Nb4AlC3 MAX phase, at 600 kelvin; r2SCAN meta-GGA (remark: metallic, and in good metals electrons carry most of the heat; by r2SCAN, their part is 17 W/(m K) at 300 K; the lattice part leaves out scattering by electrons, so may be too high); lattice component of thermal conductivity (κ_l) 21 W/(m K); κ_lat without phonon-isotope scattering 21 W/(m K); polycrystalline lattice thermal conductivity (100 nm grain size) 14 W/(m K); lattice heat diffusivity 6.9 mm²/s; isochoric heat capacity per unit volume 2.96 MJ/(m³ K); heat-capacity-weighted anharmonic linewidth-to-frequency ratio in percent 0.51
AgMgInF6 in P42nm, #102, conduction-band electrons; HSE06 + spin-orbit coupling; peak thermoelectric power factor per relaxation time at room temperature 3.0 ×10¹⁰ W/(m K² s); peak thermoelectric power factor per relaxation time at 600 K 8.5 ×10¹⁰ W/(m K² s); peak thermoelectric power factor per relaxation time at 900 K 16 ×10¹⁰ W/(m K² s)
MnFe3Al4 in P4/mmm, #123; r2SCAN meta-GGA; r.m.s. amplitude of thermal vibration of Mn along the c-axis at T = 298 K 0.070 Å; rms thermal displacement of Mn atoms normal to the c axis at 298 K 0.064 Å; r.m.s. amplitude of thermal vibration of Fe along the c-axis at T = 298 K 0.063 Å; rms thermal displacement of Fe atoms normal to the c axis at 298 K 0.075 Å; r.m.s. amplitude of thermal vibration of Al along the c-axis at T = 298 K 0.075 Å; rms thermal displacement of Al atoms normal to the c axis at 298 K 0.069 Å
Ba4YCuW2O12 in P4/mmm, #123; r2SCAN meta-GGA (remark: has imaginary modes; without LO-TO splitting); highest optical phonon frequency at Γ 845 1/cm